{"compound": "tetragonal PtSe", "space_group": "No. 131", "method": "r²SCAN+D4", "bulk modulus K [GPa]": 122}
{"compound": "Lu4Ir7As6", "space_group": "Im-3m", "method": "Meep, on r²SCAN", "365 nm extinction ratio as a wire-grid polarizer [dB]": 31.8, "transmission of the wire grid at 365 nm [%]": 65}
{"compound": "ZnAl2SiAs4", "space_group": "I-4", "method": "r²SCAN+rVV10", "ΔE_f [eV atom⁻¹]": -0.42}
{"compound": "Sn3TeS6", "space_group": "C2", "method": "r²SCAN+rVV10", "crystallographic density D_x [g cm⁻³]": 4.30, "energy relative to the most stable decomposition products [meV/atom]": 30, "cohesive energy per atom [eV atom⁻¹]": 3.57}
{"compound": "rhombohedral Ag2Pb2Te2Se", "space_group": "No. 166", "method": "HSE06", "calculated bandgap [eV]": 1.00}
{"compound": "tetragonal KNaCuAsO4", "space_group": "No. 82", "method": "an optimally tuned hybrid (PBE-based)", "tuned fraction of short-range exact exchange [%]": 34.2, "Wannier spread Ω of the orbital used for tuning [Å²]": 2.35}
{"compound": "TlPuO4", "space_group": "P21/c", "method": "r2SCAN", "bulk modulus K [GPa]": 43}
{"compound": "hexagonal AgScO2", "space_group": "No. 194", "method": "r2SCAN", "net magnetic moment μ [Bohr magnetons per atom]": 0.00}
{"compound": "monoclinic Cu8Al2Si(112) surface", "space_group": "No. 12", "method": "r2SCAN", "work function φ [eV]": 4.84}
{"compound": "monoclinic AcTaO4", "space_group": "No. 14", "method": "r2SCAN", "atomic volume [Å³/atom]": 14.0}
{"compound": "rhombohedral SrZn2Al2Ge2", "space_group": "No. 166", "method": "r2SCAN", "ΔE_f [eV atom⁻¹]": -0.14}
{"compound": "tetragonal SiSe4", "space_group": "No. 122", "method": "r²SCAN+rVV10", "net magnetic moment μ [Bohr magnetons per atom]": 0.00}
{"compound": "rhombohedral ordered In0.5Ga0.5S", "space_group": "No. 160", "method": "r2SCAN", "shear modulus G [GPa]": 14, "E [GPa]": 36}
{"compound": "triclinic CsRbAgTaTe4", "space_group": "No. 2", "system": "temperature: 300, mass of: Rb, mass: 132.9", "method": "Boltzmann equation in r²SCAN+rVV10, with Rb's mass set to 132.9", "r²SCAN BTE mode-averaged phonon linewidth normalized by frequency at 300 K with mass substitution on one element [%]": 9.43}
{"compound": "Fe8Co7Ni", "space_group": "Pm-3m", "system": "transition: Curie", "method": "r²SCAN linear response, Monte Carlo", "T_C from linear-response J_ij [K]": 2275}
{"compound": "Ca2SnO4", "space_group": "Pbam", "method": "HSE06", "ΔE_f [eV atom⁻¹]": -2.53}
{"compound": "Ni2VO4F", "space_group": "C2/c", "method": "r²SCAN+U", "calculated bandgap [eV]": 3.01}
{"compound": "tetragonal Zn4SbTe2I(110) surface", "space_group": "No. 121", "method": "r2SCAN", "γ_surf [J m⁻²]": 0.30}
{"compound": "trigonal VNi2Ga2", "space_group": "No. 164", "method": "PBEsol", "bulk modulus K [GPa]": 153}
{"compound": "ScNi4In", "space_group": "F-43m", "method": "r²SCAN, from the optical spectrum", "Drude plasma frequency [eV]": 3.51}
{"compound": "trigonal Ti2Nb3Al(11-20) surface", "space_group": "No. 164", "method": "r2SCAN", "work function φ [eV]": 4.24}
{"compound": "cubic CsCuWO4", "space_group": "No. 216", "system": "temperature: 600", "method": "self-consistent phonons (a learned potential corrected by r²SCAN+U, on DFT's structure as the potential relaxed it when warm)", "anharmonicity score at 600 K, neglecting zero-point vibrations, from SCPH using a potential corrected to the r2SCAN+U level": 0.48}
{"compound": "orthorhombic Ba6Sr4Mg2Ga2OsTa2W3O30", "space_group": "No. 71", "method": "r²SCAN+U", "E [GPa]": 224}
{"compound": "Ba2HgTe3", "space_group": "Pnma", "system": "temperature: 300", "method": "r2SCAN", "largest eigenvalue of κ_lat (r2SCAN, phonon BTE, T = 300 K) [W m⁻¹ K⁻¹]": 0.74, "average lattice thermal conductivity κ_L at 300 K without isotope scattering (Boltzmann transport equation, r2SCAN) [W m⁻¹ K⁻¹]": 0.58, "four-phonon scattering rate of heat-carrying phonons normalized to their total rate at 300 K (Boltzmann equation, r2SCAN functional) [%]": 10.3, "mean free path above which phonons carry half of the heat at 300 K (Boltzmann transport, r²SCAN) [nm]": 14.8, "phononic thermal conductivity κ_ph parallel to the crystallographic a axis at 300 K from the BTE at the r2SCAN level [W m⁻¹ K⁻¹]": 0.54, "b-axis lattice thermal conductivity at 300 K from the Boltzmann transport equation with r2SCAN [W m⁻¹ K⁻¹]": 0.74}